DFT results

formula, case, functional, distance from central Se to ligand O [Å], O–Se–O valence angle [degrees]
gaseous Se(OEt)2, name: diethoxoselenium, ωB97X-D3(BJ), 1.773, 100